Computed values

We ran PBEsol on HSE06 geometries on a substitutional Mg impurity at the Hf site neighboring a substitutional F impurity at the O site (Mg_Hf–F_O) in ferroelectric orthorhombic hafnium oxide (charge 0, spin 1/2, on the O site with 3 Hf at a mean 2.10 Å, about C1 symmetry, nucleus: O with 3 Hf at 2.05 to 2.14 Å, 2.76 Å from the atom with the most spin) (remark: this charge is never the stable one; the electron may be partly the host's own) and found that its isotropic ¹⁷O hyperfine coupling a is -3.94 MHz, its axial ¹⁷O hyperfine coupling b (A∥ = a + 2b) is -4.64 MHz, its quadrupole coupling eQVzz/h of ¹⁷O is 2.01 MHz and its net spin on the atom (in its Voronoi cell) is 0.027 electrons. When a substitutional Y impurity at the Al site neighboring a substitutional Si impurity at the Al site (Y_Al–Si_Al) in α-alumina (charge 0, spin 1/2, about C3 symmetry, nucleus: O with 4 Al at 1.86 to 2.00 Å, 4.91 Å from the atom with the most spin, mean of 3 alike) is calculated with PBEsol on HSE06 geometries (remark: this charge is never the stable one), the isotropic ¹⁷O hyperfine coupling a is -4.47 MHz, the axial ¹⁷O hyperfine coupling b (A∥ = a + 2b) is -0.62 MHz, the quadrupole coupling eQVzz/h of ¹⁷O is 2.70 MHz and the net spin on the atom (in its Voronoi cell) is 0.004 electrons. When a substitutional La impurity at the Zr site neighboring a substitutional Ga impurity at the Zr site (La_Zr–Ga_Zr) in m-zirconia (charge -1, spin 1/2, about C1 symmetry, nucleus: O with 1 O at 2.12 Å and 3 Zr at 2.14 to 2.18 Å, with the most spin) is calculated with PBEsol on HSE06 geometries (remark: this charge is never the stable one), the isotropic ¹⁷O hyperfine coupling a is -49.8 MHz, the axial ¹⁷O hyperfine coupling b (A∥ = a + 2b) is -71.9 MHz, the quadrupole coupling eQVzz/h of ¹⁷O is -6.02 MHz and the net spin on the atom (in its Voronoi cell) is 0.454 electrons. When a substitutional Mn impurity at the Hf site (Mn_Hf) in hafnon (hafnium silicate) (charge -2, spin 5/2, about D2d symmetry, nucleus: O with 1 Si at 1.63 Å and 2 Hf at 2.07 to 2.33 Å, 4.57 Å from the atom with the most spin, mean of 4 alike) is calculated with r²SCAN on HSE06 geometries (remark: in a test radical the isotropic part was over 25% off the all-electron value), the isotropic ¹⁷O hyperfine coupling a is -0.52 MHz and the axial ¹⁷O hyperfine coupling b (A∥ = a + 2b) is -0.14 MHz.